Simulation summary

With r²SCAN+rVV10, we obtain for KLiHfCl6 (space group P-31c) an average vibrational frequency of the potassium atoms of 114 cm⁻¹, an average vibrational frequency of the lithium atoms of 242 cm⁻¹, an average vibrational frequency of the hafnium atoms of 119 cm⁻¹ and an average vibrational frequency of the chlorine atoms of 165 cm⁻¹.

Calculations on conduction-band electrons in Ba6Y2W3O18 (space group R-3m) with HSE06 + spin-orbit coupling yield a S (900 K, doping 1e+18 cm⁻³) of -766 μV/K, a S (900 K, doping 1e+19 cm⁻³) of -568 μV/K, a S (900 K, doping 1e+20 cm⁻³) of -369 μV/K and a S (900 K, doping 1e+21 cm⁻³) of -164 μV/K.

Calculations on HgCdS2 (space group Pna21) with r²SCAN+rVV10 yield a calculated lowest direct bandgap including spin-orbit interaction of 0.67 eV.

With r²SCAN+rVV10, we obtain for CH4LiN3 (space group P2_1/c) (remark: without LO-TO splitting) a top zone-centre optical mode of 3471 cm⁻¹.

With r²SCAN+rVV10, we obtain for Sr2CdAs2 (space group Cmc2_1) a square root of the a-axis mean-square displacement of As at 298 K of 0.088 Å, a root-mean-square displacement of arsenic atoms along b at 298 K of 0.098 Å and a 298 K rms displacement ⟨u_c²⟩^(1/2) of arsenic atoms of 0.112 Å.

With r²SCAN+rVV10, we obtain for K3Ba2US6 (space group C2/m) (at a temperature of 300 K) a frequency below which phonons contribute 50% of κ_L of 35 cm⁻¹ and a frequency below which phonons contribute 90% of κ_L of 173 cm⁻¹.

Calculations on Ba2ScVO6 (space group Fm-3m) with r²SCAN yield a Ba root mean square displacement (1D RMSD) at 298 K of 0.077 Å, a Sc root mean square displacement (1D RMSD) at 298 K of 0.092 Å, a V root mean square displacement (1D RMSD) at 298 K of 0.086 Å and an O root mean square displacement (1D RMSD) at 298 K of 0.082 Å.

With r²SCAN and r²SCAN+rVV10, we obtain for SrSn4Te5 (space group Immm) (remark: has imaginary modes) an ε_∞ of 28.5, a refractive index (RI) of 5.34, a Δn of 1.087, a sub-bandgap reflectance of 0.468, an optical polarizability of 70.9 Å³ per formula unit and a maximum polar LO phonon wavenumber of 169 cm⁻¹.